| crystal | case | method | energy of the highest occupied state referenced to the atom-side vacuum level [eV] | absolute LUMO level on the vacuum scale, atom side [eV] |
|---|---|---|---|---|
| Sr/1H-WS2 free-standing monolayer with two adjacent top-face S monovacancies (one Sr atom) | as adsorbed, incident from above, supercell with 79 atoms in the sheet | HSE06+rVV10 on r²SCAN+rVV10 geometries | -4.59 | -3.60 |
| one Ti atom adsorbed on 6% biaxially tensile-strained free-standing pristine monolayer h-BN | adsorbed state, 72-atom supercell of the sheet | r²SCAN+rVV10 | -3.41 | -2.09 |